Computed values

Task: estimate the ωB97M-V//ωB97X-D3(BJ) result for gaseous ScH(NEtMe)2 (name: bis(ethylmethylamido)hydridoscandium).
Answer: Sc 3d share of the extra electron's orbital in the relaxed anion 42 %, Sc 4s share of the extra electron's orbital in the relaxed anion 29 %, share of the extra electron's orbital in the relaxed anion that lies outside the free atoms' occupied shells 25 % and root-mean-square radius of the extra electron's orbital in the relaxed anion 2.3 Å